Calculated properties

Cs6TeSF2 in Fm-3m / PBE / mean atomic volume 39.5 Å^3/atom
PtRu3Ni2Si3 in Amm2 / MACE-MPA-0 (machine-learned potential) / mean atomic volume 12.6 Å^3/atom
CdGeFe4O8 in F-43m / LDA / mean atomic volume 10.8 Å^3/atom
Sn2PbS2Se in Cmcm / PBEsol / mean atomic volume 25.2 Å^3/atom